Simulation summary

formula	system	functional	remark	quadrupole coupling C_Q of ⁶⁷Zn [MHz]
low-density a-InGaZnO<sub>4</sub> (ρ = 5.53 g/cm³)	Zn atom (bonded to 4 O; 3.32 Å from the defect) at an O vacancy holding one H (charge +1; as H on metal; the missing O was bonded to 1 Ga and 2 Zn; nearest metals Zn at 2.1 Å, Ga at 2.2 Å, Zn at 2.5 Å, Zn at 3.3 Å and Ga at 3.8 Å)	LAK on r2SCAN geometries	such values missed their lab check; a learned potential made the glass; includes a lasting rearrangement of the glass	29.0